Task: estimate the HSE06+D3(BJ)//r2SCAN+rVV10 result for a 2-atom Ag nanocluster on the CH$_3$-capped Si(111) surface, one CH$_3$ per top Si atom (lowest form found, unreacted with the surface) (remark: the same calculation in r2SCAN+rVV10 missed its lab check; may include a change of the surface itself).
Answer: binding energy per atom relative to isolated adatoms (positive = bound) 0.76 eV, single-atom removal energy, referenced to an isolated adatom on the surface 1.51 eV and mean adsorption energy per atom relative to free atoms (positive = exothermic) 1.00 eV